Simulation summary

HSEsol predicts that BiSn13PTe13 (R3) has a formation energy from the elements of -0.2 eV per atom.